| Crystal | Symmetry | System | Method | Remark | Result |
|---|---|---|---|---|---|
| amorphous InGaZnO4 of low density (5.24 g/cm³) | - | In atom (bonded to 4 O at 2.04 to 2.28 Å), defect-free, quenched sample 2 | r2SCAN meta-GGA | such values missed their lab check, which had only other elements; a learned potential made the glass | C_Q(¹¹⁵In) -425 MHz; EFG tensor asymmetry 0.48 |
| amorphous Ga-Zn oxide (Ga:Zn = 1:1) | - | O vacancy (charge +1; the missing O was bonded to 1 Ga and 2 Zn; nearest metals Ga at 1.5 Å, Zn at 2.1 Å, Zn at 2.2 Å, Ga at 2.9 Å and Ga at 3.2 Å) | r2SCAN meta-GGA | not checked against measurements; a learned potential made the glass; this form is never the stable one in HSE06 | rms width of the whole ESR spectrum from In, Ga and H hyperfine coupling 43.4 mT; RMS field spread σ_B of the whole In, Ga and H EPR hyperfine pattern about its center of gravity (largest single-nucleus contribution excluded) 1.3 mT; spin participation ratio (as a fraction of a cell of about 160 atoms) 0.045 |
| gas-phase ion-pair dissociation e⁻ + PtO(OH)2 → Pt(OH)2⁺ + O⁻ + e⁻ | - | - | B2GP-PLYP-D3(BJ)//ωB97X-D3(BJ) | not checked against measurements; a ground state's spin is unsure | E_th (thermochemical, 0 K) 11.58 eV |
| α-Al2O3 | R-3c | vacancy of Al, charge 0, spin 3/2, about C3 symmetry, nucleus: Al with 6 O at 1.86 to 1.97 Å, 3.0 Å from the atom with the most spin, mean of 3 alike | DD-PBE0 on HSE06 geometries | the ground state is unsure; the isotropic part lacks core polarization | ²⁷Al isotropic hyperfine coupling constant -0.98 MHz; ²⁷Al anisotropic hyperfine constant b (A∥ = a + 2b) 0.30 MHz |
| acid hydrolysis of the Si–O bond in the low-k organosilicate cluster model Si(OSiH3)2(CH3)-OSiH3 by aqueous H3O⁺ | - | 1 M etchant, 3 more waters treated explicitly, associative channel | LC-ωPBE-D3(BJ)/SMD//B3LYP-D4 | this method missed its lab check; probably too high, as the hydronium must stay beside the bond | Gibbs free energy barrier at 25 °C (largest rise from the reactants or any preceding minimum) 94.9 kJ/mol; log10 of the Eyring rate constant per bond (s⁻¹) at 25 °C and 1 M etchant -3.8 |
| SiO2(101) (α-cristobalite, single SiOH: 4.9 nm⁻²) | - | Cl atom (in Cl3H3HfO4Ta; bonded to Hf; accepting an H bond from O; one of 3 alike) of the adsorbed product of the step Ta-O-H* + HfCl4 → Ta-O-HfCl3* + HCl (earlier: TaCl5 binds at O-H and loses Cl as HCl, then H2O replaces the grafted group's Cl with OH, releasing HCl (four times)), surface coverage 0.61 nm⁻² | PBEsol ΔSCF on r²SCAN+rVV10 geometries | not checked against measurements; the product may have lower forms | Cl 2p3/2 binding energy shift relative to Cl bonded to Hf in gas-phase HfCl4 -1.70 eV |
| indium gallium oxide (amorphous, 1 In per 1 Ga) | - | O atom (bonded to 3 Ga; 2.81 Å from the defect) at interstitial H (charge -1; as H on metal; nearest metals Ga at 1.6 Å, Ga at 2.0 Å, Ga at 2.8 Å, In at 3.2 Å and In at 3.2 Å) | r2SCAN meta-GGA | not checked against measurements; a learned potential made the glass; usually not the lowest form at this charge; without the cell's charged background, about 0.2 eV higher per unit of positive charge; with the core hole its sign may differ | initial-state O 1s core-level binding energy shift relative to the O average in the defect-free film -0.33 eV; initial-state chemical shift of the O 1s XPS binding energy from the same atom's defect-free value -0.11 eV |
| amorphous mixed oxide of indium, gallium and zinc in the atomic proportions 3:1:2 | - | O atom (bonded to 3 In and 1 Ga; 3.26 Å from the defect) at an O vacancy (charge +2; the missing O was bonded to 1 In, 1 Ga and 2 Zn; nearest metals Zn at 2.3 Å, In at 2.7 Å, Zn at 2.7 Å, Ga at 2.9 Å and Ga at 3.3 Å) | r2SCAN meta-GGA | such values missed their lab check; a learned potential made the glass | oxygen-17 quadrupolar coupling C_Q 3.51 MHz; EFG tensor asymmetry 0.61 |
| the reaction N2H4* + Br* → NH2NH* + HBr* on Mo(110) precovered with 5.3 Br per nm² | - | 1.12 nm² cell | harmonic transition-state theory on optB88-vdW//rev-vdW-DF2 | the same calculation in rev-vdW-DF2 missed its lab check on clean surfaces' barriers; the layer rearranges into a higher form than its reference, and a lower one may exist | base-10 logarithm of the per-site reverse rate constant in s⁻¹ at 300 °C and unit coverages 6.6 |
| ZB indium arsenide | - | Se substituting for As (SeAs), defect charge of +1 | DFT (PBEsol) | the host's gap nearly or wholly closes in this functional | Se–In bond-stretching force constant (4 nearest In neighbours) 2.7 eV/Å² |
| Ru(0001) with one hcp-bound O atom per four top-layer Ru atoms (2×2 periodicity) | - | Cl atom (bonded to B, and to Ru of the surface) of intact adsorbed BCl3, surface coverage 0.99 nm⁻² | PBEsol ΔSCF on r²SCAN+rVV10 geometries | its lab check passed, but had no case like this; at best metastable, as a reacted form is lower | Cl 2p3/2 binding energy (referenced to the Fermi level, calibrated to one measured line) 199.02 eV |
| wurtzite AlN | P63mc | vacancy of N next to interstitial H, charge -1, spin 1/2, about C1 symmetry, nucleus: N with 4 Al at 1.85 to 1.94 Å, 4.85 Å from the atom with the most spin | r²SCAN on HSE06 geometries | in a test radical the isotropic part was over 25% off the all-electron value | isotropic ¹⁴N hfcc 17.6 MHz; ¹⁴N dipolar HFCC A_dip (A∥ = A_iso + 2A_dip) 1.57 MHz |
| half-Heusler MgPtSb | - | - | LAK | not checked against measurements | ballistic conductance per unit area across the (001) plane 0.650 ×10¹⁵ S/m²; ballistic conductance per unit area across the (110) plane 0.635 ×10¹⁵ S/m²; ballistic conductance per unit area across the (111) plane 0.665 ×10¹⁵ S/m²; ballistic conductance per area, mean over all planes 0.650 ×10¹⁵ S/m² |
| amorphous mixed oxide of indium, gallium and zinc in the atomic proportions 2:1:1 | - | O atom (bonded to 2 In and 1 Ga at 1.86 to 2.26 Å), no defects, quench #7 | r²SCAN with semicore states | such values missed their lab check; a learned potential made the glass | oxygen-17 quadrupolar coupling C_Q 5.32 MHz |
| pair of neutral B and Cl atoms in vacuum | - | spin treatment: unrestricted, state: lowest found | scalar-relativistic r²SCAN | - | total spin squared ⟨S²⟩ at an interatomic distance of 1.3 Å 0.00; total spin squared ⟨S²⟩ at an interatomic distance of 1.4 Å 0.00 |
| SiO2/Si(001) interface (model 2) | - | Si dangling bond (backed by three Si, a centre of the Pb family) near the interface, located in Si, interface 1 at a distance of 1.1 Å | r2SCAN meta-GGA | one site in one model; the same calculation in HSE06 failed its lab check | ε(0/-1) − E_VBM, Si 0.73 eV |
| rutile tin dioxide | P42/mnm | N–Zn complex (NO–ZnSn), defect charge of +3 | r2SCAN meta-GGA | - | atoms-in-molecules (AIM) charge of one oxygen atom 3.3 Å from the defect's center -1.25 e; avg. Bader charge (2 O sites, 3.4 Å from defect center) -1.25 e; atoms-in-molecules (AIM) charge of one oxygen atom 3.5 Å from the defect's center -1.27 e; atoms-in-molecules (AIM) charge of one tin atom 3.5 Å from the defect's center 2.50 e; atoms-in-molecules (AIM) charge of one tin atom 3.7 Å from the defect's center 2.56 e; atoms-in-molecules (AIM) charge of one oxygen atom 3.7 Å from the defect's center -1.29 e |
| gas-phase reaction Ru(chd)(CO)2 + B(OH)(OSiH3)2 → RuH(OB(OSiH3)2)(chd)(CO)2 | - | second reactant: a molecular model of boron's hydroxyl; surface modeled: silica; chd: 1,3-cyclohexadiene | transition-state theory with Eckart tunneling on ωB97M-V//ωB97X-D3(BJ) | not checked against measurements | base-10 logarithm of the limiting high-pressure rate constant k_∞ in cm³ molecule⁻¹ s⁻¹ at 100 °C -25.9; base-10 logarithm of the limiting high-pressure rate constant k_∞ in cm³ molecule⁻¹ s⁻¹ at 200 °C -23.9; base-10 logarithm of the limiting high-pressure rate constant k_∞ in cm³ molecule⁻¹ s⁻¹ at 300 °C -22.6; base-10 logarithm of the limiting high-pressure rate constant k_∞ in cm³ molecule⁻¹ s⁻¹ at 400 °C -21.6 |
| gaseous Ga(NHMe) | - | name: (methylamido)gallium | ωB97X-D3(BJ) | - | Ga-N internuclear distance 1.867 angstrom |
| amorphous mixed oxide of indium, gallium and zinc in the atomic proportions 2:1:3 | - | O atom (bonded to 1 In, 1 Ga and 1 Zn at 1.84 to 2.14 Å), no defects, quench #1 | HSE06 on r²SCAN geometries | such values missed their lab check; a learned potential made the glass | oxygen-17 quadrupolar coupling C_Q 5.01 MHz |
| SiH4* + Cl* → SiH3* + HCl* on Si-terminated TaSi2(10-12) | - | - | rev-vdW-DF2 | this method missed its lab check; only an estimate, as no saddle converged | ΔE‡ from the separately adsorbed reactants 1.64 eV |
| ZnF2 bulk phase | P42/mnm | etch reaction ZnF2(s) + 2 HCOOH(g) → Zn(HCOO)2(g) + 2 HF(g) | RPBE//r²SCAN+rVV10 | only r2SCAN+rVV10 has a lab check's verdict | overall energy of reaction per atom etched 1.10 eV |
| Cl/Si(001)-(2×1), Cl-covered everywhere but the reaction site | - | reaction GeH2(g) → GeH2* (addition to dangling bonds; the Ge atom bridges the two sites) at the two atoms of one dimer (bare Ge and bare Ge), periodic surface cell, 2.36 nm² | r²SCAN+rVV10 | not checked against measurements | E(product) − E(separated reactants) -2.94 eV |
| an O vacancy in amorphous In-Ga oxide (In:Ga = 1:2) | - | mean over samples | HISS | a learned potential made the glass; not checked against measurements | percolation barrier for migration, referenced to the deepest site, charge +2 1.78 eV |
| Cu(111) (clean surface) | - | RuO4 adsorbed on a full inhibitor layer of butylphosphonic acid (bound by BuPO3H2 → PC4H10O3* + ½ H2; 5.4 per nm²), less one molecule per cell,, simulation cell cross-section 1.48 nm² | transition-state theory on optB88-vdW//r²SCAN+rVV10 | not checked against measurements; it binds more strongly between the inhibitors; the adsorbed precursor is ionized, so this holds only at about one per cell; the reference layer relaxed to a lower form; with estimated vibrations | activation energy for molecular desorption from the Arrhenius equation at 250 °C 0.68 eV; log10[k_des,mol (s⁻¹)] at 150 °C 7.3; log10[k_des,mol (s⁻¹)] at 250 °C 8.9; log10[k_des,mol (s⁻¹)] at 350 °C 9.9 |
| amorphous mixed oxide of indium, gallium and zinc in the atomic proportions 1:3:2 | - | O atom (bonded to 1 Ga and 2 Zn at 1.82 to 2.05 Å), no defects, quench #3 | HSE06 on r²SCAN geometries | such values missed their lab check; a learned potential made the glass | oxygen-17 quadrupolar coupling C_Q 4.67 MHz |
| Al(Me-amd)Cl adsorbed on Al-terminated RuAl(100) | - | Me-amd: N,N'-dimethylacetamidinate | rev-vdW-DF2 | this method missed its lab check | formation energy w.r.t. Al(s) + CH4(g) + NH3(g) + HCl(g) + H2(g) 0.86 eV |
| gaseous V(OH)3⁻ | - | quartet, anion of: trihydroxovanadium | ωB97M-V//ωB97X-D3(BJ) | the doublet is spin-contaminated, so the true gap may differ much | electronic energy difference E(doublet) − E(quartet) 0.49 eV |
| La adatom on the Si-terminated LaSi2(101) surface (ThSi2 structure) | - | unreconstructed surface | RPBE | not checked against measurements; its lowest form is Si vacancy plus Si adatom plus La adatom; a lower form of the defect may exist; another, rearranged cut of this plane is lower; this ideal face wouldn't be stable in equilibrium | E_f^eff at 300 °C (relative to stoichiometric bulk) -0.17 eV |
| zinc-blende boron phosphide | - | interstitial Ni atom (Ni(i)), neutral point defects, number density 1·10²⁰ cm⁻³ | PBEsol (partly with r²SCAN force constants) + T-matrix and Boltzmann transport | the same calculation in r2SCAN missed its lab check | k_L (T = 300 K, boundary scattering length 20 nm) 30.1 W/(m·K); k_L (T = 300 K, boundary scattering length 100 nm) 77.5 W/(m·K); k_L (T = 300 K, boundary scattering length 1000 nm) 140 W/(m·K) |
| wurtzite GaN with In on 8.33% of the cation sites | - | (0001) film at -1% biaxial strain, one quasi-random Ga44In4N48 cell | DFT (PBEsol) | not checked against measurements | electromechanical coupling factor kt² 1.2 % |
| diamond cubic silicon | - | S–Cl complex (S(Si)–Cl(i)), charge 0, spin 1/2, about Cs symmetry, nucleus: Si with 3 Si at 2.30 to 2.31 Å, with the most spin | DD-PBE0 on HSE06 geometries | the isotropic part lacks core polarization | ²⁹Si isotropic hf coupling (A_xx + A_yy + A_zz)/3 -67.1 MHz; ²⁹Si dipolar hyperfine coupling T (A∥ = a_iso + 2T) -45.8 MHz |